First-principles data

Compound	Space group	System	Functional	Remark	Result
CsGaBr4	Pnma	(100) surface, 6.1 Å film	PET-MAD-S 1.6 (machine-learned potential)	-	surface energy 0.08 J/m2
(001)-oriented orthorhombic Ti6MoCo5 surface	Immm, #71	thickness t = 12.6 Å	MACE-MPA-0 (machine-learned potential)	-	surface energy 2.07 J/m2
(11-20)-oriented trigonal rubidium hexafluorohafnate surface	P-3m1, #164	thickness t = 9.1 Å	PET-MAD-S 1.6 (machine-learned potential)	-	surface energy 0.38 J/m2
CuHg2GaTeS3	Cm	-	TM	doubtful: it includes the strain energy of another functional's geometry	energy of mixing from CuHg2GaS4 and CuHg2GaTe4 in the I-42m structure 17.48 meV/atom
(110)-oriented tetragonal Sc2IrPt surface	P4/mmm, #123	thickness t = 6.8 Å	HISS	doubtful: it includes the strain energy of another functional's geometry	surface energy 1.72 J/m2
(010)-oriented orthorhombic TaPd2 surface	Immm, #71	thickness t = 9.6 Å	r2SCAN+SOC	-	density of states within about 0.2 eV of the Fermi level 0.728 states/eV per atom
LuBiO4	C2/c	(010) surface, 5.5 Å film	SevenNet-l3i5 (machine-learned potential)	-	surface energy 1.18 J/m2
(100)-oriented monoclinic Sr2PtZn surface	P21/m, #11	thickness t = 11.5 Å	HSE	-	work function 3.03 eV